Simulation summary

Calculations on NbRuO4 (space group Cmmm) with LAK yield a density of states within about 0.2 eV of the Fermi energy of 0.572 states/eV per atom.

With PET-OMat-S (machine-learned potential), we obtain for In3AlAs2Sb2 (space group Amm2) a ΔHf of -0.18 eV atom⁻¹.